VCdI4 (space group C2/m), sheet, 2 layers | rVV10 | ionization energy: 4.91 eV
AlZnLa (space group #62), (001) facet, 11.2 Å thick | HISS | density of states within about 0.2 eV of the Fermi level: 0.452 states/eV per atom